Computed values

Calculations on Mg-doped wurtzite ZnO with Mg on 50% of cation sites ((0001) film, biaxial strain ε = +3%, one quasi-random cation arrangement in a Zn24Mg24O48 cell) with r²SCAN (remark: not checked against measurements) yield a thickness-mode electromechanical coupling coefficient kt² of 42.5 %.
With LDA, we obtain for wurtzite GaN with Be on 4.17% of the cation sites and Ti on 4.17% of the cation sites (stress-free, one quasi-random Ga44Be2Ti2N48 cell) (remark: not checked against measurements) a thickness-mode electromechanical coupling coefficient kt² of 1.6 %.
Calculations on Ca/Zr co-substituted wurtzite GaN with cation-site fractions of 16.7% Ca and 16.7% Zr (no applied stress, one SQS realization with cell contents Ga32Ca8Zr8N48) with r2SCAN+rVV10 (remark: not checked against measurements) yield a thickness-mode electromechanical coupling coefficient kt² of 7.6 %.
With HSE, we obtain for Sc-doped wurtzite AlN with Sc on 45.8% of cation sites (no applied stress, one SQS realization with cell contents Al26Sc22N48) (remark: the same calculation in r2SCAN+rVV10 missed its lab check; functionals disagree widely) a thickness-mode electromechanical coupling coefficient kt² of 36.5 %.
Calculations on Y-doped wurtzite Al0.75Sc0.25N with Y on 8.33% of cation sites ((0001) film, biaxial strain ε = +1%, one quasi-random cation arrangement in an Al32Sc12Y4N48 cell) with r2SCAN+rVV10 (remark: this method missed its lab check) yield a thickness-mode electromechanical coupling coefficient kt² of 21.4 %.
With GGA-PBEsol, we obtain for Ga-doped wurtzite Al0.75Sc0.25N with Ga on 8.33% of cation sites ((0001) film, biaxial strain ε = -2%, one quasi-random cation arrangement in an Al32Sc12Ga4N48 cell) (remark: the same calculation in r2SCAN+rVV10 missed its lab check) a thickness-mode electromechanical coupling coefficient kt² of 8.0 %.
With r2SCAN+rVV10, we obtain for wurtzite Al0.75Sc0.25N with O on 6.25% of the anion sites and compensating vacancies on 2.08% of the cation sites ((0001) film at -3% biaxial strain, one quasi-random Al35Sc12N45O3 cell) (remark: this method missed its lab check) a thickness-mode electromechanical coupling coefficient kt² of 5.5 %.
Calculations on w-Al0.75Sc0.25N with 6.25% Zr and 2.08% compensating vacancies on the cation sublattice ((0001) film, biaxial strain ε = 0%, one quasi-random cation arrangement in an Al32Sc12Zr3N48 cell) with r2SCAN+rVV10 (remark: this method missed its lab check) yield a thickness-mode electromechanical coupling coefficient kt² of 19.8 %.
Calculations on Er-doped wurtzite GaN with Er on 50% of cation sites (no applied stress, one SQS realization with cell contents Ga24Er24N48) with r2SCAN+rVV10 (remark: not checked against measurements) yield a thickness-mode electromechanical coupling coefficient kt² of 20.3 %.
Calculations on wurtzite AlN with Ca on 12.5% of the cation sites and compensating vacancies on 4.17% of the N sites (no applied stress, one SQS realization with cell contents Al42Ca6N46) with LDA (remark: the same calculation in r2SCAN+rVV10 missed its lab check) yield a thickness-mode electromechanical coupling coefficient kt² of 10.8 %.
With HSE, we obtain for Zn/Sn co-substituted wurtzite GaN with cation-site fractions of 16.7% Zn and 16.7% Sn (no applied stress, one SQS realization with cell contents Ga32Zn8Sn8N48) (remark: not checked against measurements) a thickness-mode electromechanical coupling coefficient kt² of 2.2 %.
Calculations on Li/In co-substituted wurtzite ZnO with cation-site fractions of 16.7% Li and 16.7% In (no applied stress, one SQS realization with cell contents Zn32Li8In8O48) with r²SCAN (remark: not checked against measurements) yield a thickness-mode electromechanical coupling coefficient kt² of 23.3 %.